Formula, System, Method, Remark, Result
amorphous In-Zn-O with In:Zn = 1:1, "In atom (bonded to 5 O and 1 H; to 6 O without the defect; 2.20 Å from the defect) at interstitial H (charge -1; as H on metal; nearest metals Zn at 1.7 Å, Zn at 1.8 Å, In at 2.2 Å, Zn at 3.3 Å and Zn at 3.3 Å)", r2SCAN, "not checked against measurements; a learned potential made the glass; usually not the lowest form at this charge; includes a lasting rearrangement of the glass; without the cell's charged background, about 0.2 eV higher per unit of positive charge; with the core hole its sign may differ", "In 1s binding energy shift in the initial-state approximation, relative to the In mean in the pristine film -0.03 eV; initial-state indium 1s core-electron binding energy minus that of the same atom without the defect 0.24 eV"
bare C54-TiSi2(001), "reaction MoCl5 → MoCl4* + Cl* at a full inhibitor layer of butanal (bound by butanal → C4H7O* + H*; 3.8 per nm²), less one molecule per cell,, 1.57 nm² cell", r2SCAN+rVV10, "not checked against measurements; other bonds change too; the inhibitors move aside, over an unknown barrier; the slab has a lower form", E(adsorbed products) − E(separated reactants) -3.93 eV
bare W(110) surface, "(cyclopentadienyl)tris(dimethylamido)hafnium adsorbed on a full inhibitor layer of butanoic acid (bound by nPrCOOH → C4H7O* + O* + ½ H2; 4.0 per nm²), less one molecule per cell,, 10 Pa gas pressure, 1.48 nm² cell", transition-state theory on optB88-vdW//r2SCAN+rVV10, not checked against measurements; with estimated vibrations, "log10 of the equilibrium fractional coverage by the intact molecule at 250 °C, ignoring reactions -4.0"
gas-phase DEA reaction RhH(PF3)3 + e⁻ → Rh(PF3)3 + H⁻, -, B2GP-PLYP-D3(BJ)//ωB97X-D3(BJ), not checked against measurements, 0 K thermochemical threshold energy 2.64 eV